Li2Sr3Ge3 (space group Cmcm), (011) surface by r2SCAN+rVV10 => specific surface energy 0.83 J m⁻²
rhombohedral Zr₄Ti₄Re(21̄1̄3) surface (space group R3, no. 146) by r2SCAN meta-GGA => specific surface energy 1.87 J m⁻²